DFT results

crystal & space group & theory & result \\
\hline
GaAgPdSc & F-43m & r2SCAN & elastic constant (C11) 133 GPa; elastic constant (C12) 113 GPa; elastic constant (C44) 39.2 GPa \\
Zr6CO & R32 & r2SCAN & elastic constant (C11) 211 GPa; elastic constant (C12) 99.4 GPa; elastic constant (C13) 81.8 GPa; elastic constant (C33) 219 GPa; elastic constant (C44) 60.8 GPa; elastic constant (C14) -9.3 GPa \\
C10H13NOS & P-1 & r2SCAN+rVV10 & elastic constant (C44) 7.2 GPa; elastic constant (C55) 10.1 GPa; elastic constant (C66) 7.0 GPa; elastic constant (C14) -2.2 GPa; elastic constant (C15) -3.8 GPa; elastic constant (C16) 2.6 GPa \\
SnZnLa2S5 & Cmc21 & r2SCAN & elastic constant (C11) 135 GPa; elastic constant (C12) 47.5 GPa; elastic constant (C13) 60.6 GPa; elastic constant (C22) 68.5 GPa; elastic constant (C23) 55.5 GPa; elastic constant (C33) 91.3 GPa \\
Y2ScCu4Ge2Si2 & Immm & r2SCAN & elastic constant (C11) 229 GPa; elastic constant (C12) 75.6 GPa; elastic constant (C13) 55.0 GPa; elastic constant (C22) 202 GPa; elastic constant (C23) 58.1 GPa; elastic constant (C33) 220 GPa \\
Nb2Cu3K3S8 & C2/c & r2SCAN+rVV10 & elastic constant (C11) 37.1 GPa; elastic constant (C12) 11.3 GPa; elastic constant (C13) 7.8 GPa; elastic constant (C22) 91.2 GPa; elastic constant (C23) 11.5 GPa; elastic constant (C33) 30.3 GPa \\
kappa-phase Mo4Zr9B & - & r2SCAN & elastic constant (C11) 194 GPa; elastic constant (C12) 110 GPa; elastic constant (C13) 97.6 GPa; elastic constant (C33) 224 GPa; elastic constant (C44) 47.6 GPa \\
AlIr2YLa & Imm2 & r2SCAN & elastic constant (C11) 190 GPa; elastic constant (C12) 85.3 GPa; elastic constant (C13) 99.1 GPa; elastic constant (C22) 201 GPa; elastic constant (C23) 62.4 GPa; elastic constant (C33) 167 GPa \\
MgY3La2 & P-1 & r2SCAN & elastic constant (C45) 2.9 GPa; elastic constant (C46) 1.5 GPa; elastic constant (C56) -0.2 GPa \\
GaNi9Ti2 & P4/mmm & r2SCAN & elastic constant (C11) 295 GPa; elastic constant (C12) 169 GPa; elastic constant (C13) 170 GPa; elastic constant (C33) 292 GPa; elastic constant (C44) 140 GPa; elastic constant (C66) 137 GPa \\
MoOF & P3m1 & r2SCAN+U+rVV10 & elastic constant (C11) 293 GPa; elastic constant (C12) 76.6 GPa; elastic constant (C13) 33.8 GPa; elastic constant (C33) 41.7 GPa; elastic constant (C44) 20.7 GPa; elastic constant (C14) -14.7 GPa \\
Na2C6O4Br2·4H2O & P-1 & r2SCAN+rVV10 & elastic constant (C11) 38.0 GPa; elastic constant (C12) 10.5 GPa; elastic constant (C13) 17.3 GPa; elastic constant (C22) 71.7 GPa; elastic constant (C23) 23.8 GPa; elastic constant (C33) 62.4 GPa \\
VSnF4 & C2/c & r2SCAN+U & elastic constant (C11) 78.3 GPa; elastic constant (C12) 43.4 GPa; elastic constant (C13) 44.5 GPa; elastic constant (C22) 79.0 GPa; elastic constant (C23) 45.1 GPa; elastic constant (C33) 108 GPa \\
Cu3SrO4 & Pm-3n & r2SCAN & elastic constant (C11) 287 GPa; elastic constant (C12) 89.5 GPa; elastic constant (C44) 66.4 GPa \\
W6NbTa & Cmmm & r2SCAN & elastic constant (C11) 492 GPa; elastic constant (C12) 183 GPa; elastic constant (C13) 184 GPa; elastic constant (C22) 453 GPa; elastic constant (C23) 225 GPa; elastic constant (C33) 450 GPa \\
Cu2Fe2Ca3As4 & P2/c & r2SCAN & elastic constant (C46) 5.1 GPa \\